{"formula": "WSe3", "sg": "P6/mmm", "xc": "PBE+D3(BJ)", "ΔH_f [eV atom⁻¹]": 0.26}